amorphous In-Zn oxide (In:Zn = 1:5), O atom (neighbours Zn at 1.94 Å (which has 4 O), Zn at 1.94 Å (4 O), Zn at 2.10 Å (5 O), In at 2.23 Å (6 O)), defect-free, quenched sample 3, 1 eV broadening, energy scale calibrated to ZnO's measured peak by r²SCAN with half a core hole (remark: not checked against measurements; a learned potential made the glass) → O K-edge absorption cross section at the 1st of 3 peaks 1.21 Mb, σ_peak (O K-edge, 2nd of 3 peaks) 0.98 Mb, O K-edge XANES peak cross-section (peak 3 of 3) 0.49 Mb
indium gallium oxide (amorphous, 1 In per 5 Ga), O atom (of a hydroxyl; neighbours Ga at 1.89 Å (which has 4 O), Ga at 1.90 Å (4 O); H at 1.018 Å; 1.02 Å from the defect) at interstitial H (charge +1; as a hydroxyl; nearest metals Ga at 2.3 Å, Ga at 2.5 Å, Ga at 2.6 Å, Ga at 3.0 Å and Ga at 3.2 Å), broadening of 1 eV, energy axis shifted so the ZnO peak matches experiment by LAK with a full core hole on r²SCAN geometries (remark: not checked against measurements; a learned potential made the glass) → O K-edge absorption cross section at the 1st of 2 peaks 0.92 Mb, σ_peak (O K-edge, 2nd of 2 peaks) 1.82 Mb